Q: What does ωB97M-V/SMD//B3LYP-D4 with 12 explicit outer waters plus a DLPNO-CCSD(T) correction found without them give for the reaction [Pt(OH)₄(H₂O)₂] + NO₃⁻ + H⁺ ⇌ [Pt(NO₃)(OH)₃(H₂O)₂] + H₂O in aqueous solution (ligand, in any protonation state: nitrate) (remark: not checked against measurements, and ωB97M-V/SMD's mean absolute error on binding constants is 2.5 log units)?
A: The log10 of the equilibrium constant at 25 °C is 4.4.

Q: What does ωB97M-V/SMD//B3LYP-D4 with no outer waters give for the aqueous equilibrium [Pt(OH)4(H2O)2] + NH3 ⇌ [Pt(NH3)(OH)4(H2O)] + H2O (remark: not checked against measurements, and ωB97M-V/SMD's mean absolute error on binding constants is 9.3 log units)?
A: The log10 of the equilibrium constant at 25 °C is 12.9 and the standard Gibbs energy of reaction at 25 °C is -73.8 kJ/mol.

Q: What does r2SCAN-D4/SMD//B3LYP-D4 with 12 explicit outer waters give for the solution-phase reaction [SiO(OH)₃]⁻ + C₉H₇NO ⇌ [Si(C₉H₆NO)(OH)₄]⁻ in water (ligand, in any protonation state: 8-hydroxyquinolinate) (remark: not checked against measurements, and ωB97M-V/SMD's mean absolute error on binding constants is 2.5 log units)?
A: The log10 of the equilibrium constant at 25 °C is -3.2.

Task: estimate the ωB97M-V/SMD//B3LYP-D4 with no outer waters result for the aqueous equilibrium [WO2(OH)2(H2O)2] + C2H4O2 ⇌ [WO2(C2H3O2)(OH)(H2O)2] + H2O (ligand, in any protonation state: acetate) (remark: not checked against measurements, and ωB97M-V/SMD's mean absolute error on binding constants is 9.3 log units).
Answer: log10 of the equilibrium constant at 25 °C -0.9 and standard Gibbs energy of reaction at 25 °C 5.4 kJ/mol

Q: What does ωB97M-V/SMD//B3LYP-D4 with 12 explicit outer waters give for [Hf(C₅H₇O₂)(OH)(H₂O)₄]²⁺ + C₅H₈O₂ ⇌ [Hf(C₅H₇O₂)₂(H₂O)₄]²⁺ + H₂O in water (ligand, in any protonation state: acetylacetonate) (remark: not checked against measurements, and ωB97M-V/SMD's mean absolute error on binding constants is 2.5 log units)?
A: The log10 of the equilibrium constant at 25 °C is 2.9 and the standard Gibbs energy of reaction at 25 °C is -16.3 kJ/mol.

Q: What does PBE0-D3(BJ)/SMD//B3LYP-D4 with 12 explicit outer waters give for the aqueous equilibrium [WO2(C2H4NO2)(OH)2]⁻ + C2H5NO2 ⇌ [WO3(C2H4NO2)(C2H5NO2)]⁻ + H2O (ligand, in any protonation state: glycinate) (remark: not checked against measurements, and ωB97M-V/SMD's mean absolute error on binding constants is 2.5 log units)?
A: The log10 of the equilibrium constant at 25 °C is -0.2.

Q: What does PBE0-D3(BJ)/SMD//B3LYP-D4 with 12 explicit outer waters give for the aqueous equilibrium [Hf(OH)6]²⁻ + C2H5NO2 ⇌ [Hf(C2H3NO2)(OH)4]²⁻ + 2 H2O (ligand, in any protonation state: acetohydroxamate) (remark: not checked against measurements, and ωB97M-V/SMD's mean absolute error on binding constants is 2.5 log units; a structure keeps a stray imaginary mode)?
A: The log10 of the equilibrium constant at 25 °C is 5.8.

Q: What does ωB97M-V/SMD//B3LYP-D4 with 12 explicit outer waters give for the reaction [Ru(OH)₄(H₂O)₂] + C₂H₄O₂ ⇌ [Ru(C₂H₃O₂)(OH)₃(H₂O)₂] + H₂O in aqueous solution (ligand, in any protonation state: acetate) (remark: not checked against measurements, and ωB97M-V/SMD's mean absolute error on binding constants is 2.5 log units)?
A: The log10 of the equilibrium constant at 25 °C is 2.5 and the standard Gibbs energy of reaction at 25 °C is -14.0 kJ/mol.

Q: What does ωB97M-V/C-PCM//B3LYP-D4 with no outer waters give for the reaction [MoO(OH)₃(H₂O)] + C₅H₈O₂ ⇌ [MoO(C₅H₇O₂)(OH)₂(H₂O)] + H₂O in aqueous solution (ligand, in any protonation state: acetylacetonate) (remark: not checked against measurements, and ωB97M-V/SMD's mean absolute error on binding constants is 9.3 log units)?
A: The log10 of the equilibrium constant at 25 °C is 6.3.

Q: What does PBE0-D3(BJ)/SMD//B3LYP-D4 with no outer waters give for [Mo(OH)₄(H₂O)₂](aq) + C₂H₂O₄ ⇌ [Mo(C₂O₄)(OH)₂(H₂O)₂](aq) + 2 H₂O (ligand, in any protonation state: oxalate) (remark: not checked against measurements, and ωB97M-V/SMD's mean absolute error on binding constants is 9.3 log units)?
A: The log10 of the equilibrium constant at 25 °C is 15.0.

Q: What does PBE0-D3(BJ)/SMD//B3LYP-D4 with no outer waters give for the reaction [As(C₂H₄NO₂)(OH)₂] + C₂H₅NO₂ ⇌ [As(C₂H₄NO₂)₂(OH)] + H₂O in aqueous solution (ligand, in any protonation state: glycinate) (remark: not checked against measurements, and ωB97M-V/SMD's mean absolute error on binding constants is 9.3 log units)?
A: The log10 of the equilibrium constant at 25 °C is -3.1.

Q: What does ωB97M-V/C-PCM//B3LYP-D4 with no outer waters give for the formation of [TaOF₃(OH)(H₂O)]⁻ and H₂O from [TaOF₂(OH)₂(H₂O)]⁻ and HF in aqueous media (remark: not checked against measurements, and ωB97M-V/SMD's mean absolute error on binding constants is 9.3 log units)?
A: The log10 of the equilibrium constant at 25 °C is 9.9.